Simulation summary

| formula | space group | case | method | remark | result | experiment |
|---|---|---|---|---|---|---|
| HfTaTi2Si4 | Pmmm | - | LDA+SOC | - | average DOS within approximately ±0.2 eV of the Fermi level 0.568 states/eV per atom | - |
| MoSSe | - | freestanding sheet, uniaxial strain εyy = -0.75%, y in-plane and ⊥ shortest lattice vector | GGA-PBEsol | doubtful | electron effective mass 0.70 m_e | - |
| rhombohedral BaMn₄O₈ | R3̄m | - | GGA-PBEsol | - | crystal density 4.689 g/cm^3; average nearest-neighbour interatomic distance 1.973 Å; unit-cell edge length a 5.628 Å; lattice parameter c 18.79 Å; average distance from the Ba site to its 6 nearest neighbors 2.657 Å | BaMn4O8 (hollandite): density = 4.9 g/cm³ |
| orthorhombic GeO₈Si₂Sn | Immm | sheared by +4.5% between the [001] and [100] axes | GGA-PBE | - | electron effective mass 0.31 m_e | - |
| tetragonal B₂CNi₂Pr | I4/mmm | (110) biaxial strain, ε = -1.2% | GGA-PBEsol | doubtful: the cells may be in different spin or electronic states, so their differences needn't come from the stated change | net magnetization 0.35 μB per atom | - |
| S₈SnZr₃ | - | freestanding sheet | HSE | - | calculated Eg 0.89 eV | - |
| monoclinic Hf₂Se₃Te | Cm | Cm-type ordering | DFT-LDA | doubtful: it includes the strain energy of another functional's geometry | energy relative to the P21/m ordering -1.698 meV per atom | - |
| C₂SnTi₃ MAX phase | - | - | PET-OMAD-S (machine-learned potential) | - | E_f -0.89 eV atom⁻¹ | - |